Calculated properties

With r²SCAN+rVV10 with HSE06 band edges, we obtain for a PbFI/HfSSe van der Waals heterostructure (remark: this method failed a lab check: barrier for holes) a hole barrier from the lower sheet into the upper of 0.788 eV.

Calculations on a film of cubic GaSb (110) on cubic CdF<sub>2</sub> (110) with r²SCAN+rVV10 with HSE06 band edges yield a valence offset (film less substrate) of 5.10 eV and a conduction offset (film less substrate) of 0.494 eV.

Calculations on cubic SnF<sub>3</sub> (111) with a trigonal InSiTe<sub>3</sub> (0001) overlayer with r²SCAN+rVV10 yield a work of separation of 0.167 J/m², a shortest distance across of 3.18 Å and an interface dipole of -0.438 eV.

With r²SCAN+rVV10 with HSE06 band edges, we obtain for a film of cubic SrSe (100) on hexagonal BN (0001) a valence offset (film less substrate) of 2.07 eV and a conduction offset (film less substrate) of -0.503 eV.

Calculations on P63/mmc Er(10-10) on P63mc AlN(11-20), fit 4 with r²SCAN+rVV10 yield a shortest distance across of 2.28 Å and an interface dipole of 0.0429 eV.

With r²SCAN+rVV10, we obtain for the Ga<sub>2</sub>O<sub>3</sub> (01−12) (corundum type)–Bi (0001) interface a spacing of 2.52 Å.

With r²SCAN+rVV10 with HSE06 band edges, we obtain for single-layer MoSSe (S side down) contacted by Zn (10-10) (remark: this method failed a lab check: a barrier's change between two contacts, against spectra) an electron barrier of 0.342 eV and a hole barrier of 1.61 eV.

Calculations on Fm-3m Al(100) on I41/a BaWO4(001) with r²SCAN+rVV10 (remark: this method failed a lab check: work of separation) yield a work of separation of 0.544 J/m².

Calculations on monoclinic Sc<sub>2</sub>Si<sub>2</sub>O<sub>7</sub> (010) with a hexagonal PtSn (10-10) overlayer with r²SCAN+rVV10 (remark: this method failed a lab check: work of separation) yield a work of separation of 1.14 J/m².

Calculations on cubic LiCl (100) with a monoclinic SrGeO<sub>3</sub> (11-1) overlayer with r²SCAN+rVV10 yield a work of separation of 0.502 J/m², a shortest distance across of 1.80 Å and an interface dipole of -0.0428 eV.

Calculations on the Sn<sub>0.03125</sub>Si<sub>0.96875</sub>–Ge heterointerface (substrate: Si(001)) with HSE06 + SOC yield an electron barrier from the first layer into the second of 0.405 eV, a hole barrier from the first layer into the second of -0.921 eV, a calculated first layer's gap of 0.971 eV and a calculated second layer's gap of 0.455 eV.

Calculations on cubic ZnSe (110) with a tetragonal NaMgAs (001) overlayer with r²SCAN+rVV10 yield a work of separation of 0.236 J/m², a shortest distance across of 2.91 Å and an interface dipole of -0.650 eV.